When a shorted capacitor of wurtzite Ga0.67Sc0.33N (0001) between Ir-ended IrAl(001) electrodes (8 cation planes thick, ordered alloy with zigzag chains of the rarer cation, CsCl-type IrAl strained to fit the film, abrupt single-domain model) is calculated with r2SCAN+rVV10 (remark: not checked against measurements), the ratio of the out-of-plane polarization in the middle of the film to that of the bulk is 99 %. We ran r2SCAN+rVV10 on a shorted FeCAP made of (001)-oriented Pca21 Hf₀.₅Zr₀.₅O₂ and Mo(110) electrodes (8 cation planes thick, ordered alloy, bcc Mo strained to fit the film, abrupt single-domain model, polarization counted from cubic fluorite, with Zr in place of all the outermost cations at its top interface, polarized toward the top interface) (remark: not checked against measurements) and found that its ratio of the out-of-plane polarization in the middle of the film to that of the bulk is 108 %.